First-principles data

## Si(100)-(2×1), with one Cl on each dimer atom, then modified (Cl replaced by F: 0.8 per nm²), recoil ejection of F from the surface, kick along the outward normal to the F atom, which has 1 F-Si bond to the surface and lies 0.44 Å below the highest atom, 1.18 nm² cell at 0 K, one trajectory after a recoil of 6.88 eV
r²SCAN molecular dynamics results
largest force drawing F back toward the surface: 4.16 eV/Å
F rise at F$_{max}$: 0.45 angstrom
polar ejection angle θ as the F clears the surface: 18 deg
lateral translational energy of F upon detachment from the surface: 0.07 eV
slab kinetic energy as the F atom clears the surface: 0.34 eV
maximum atomic displacement in the slab as the F atom clears the surface: 0.47 angstrom